| Compound | Symmetry | System | Theory | Average surface energy [J m⁻²] | Tensile surface stress averaged over both faces and all in-plane directions [N/m] |
|---|---|---|---|---|---|
| cubic UCu4Ag | F-43m | (111) slab, half a plane of Ag termination above 3 Cu and, on the other side, half a plane of Ag termination above Cu | r²SCAN | 1.49 | 1.2 |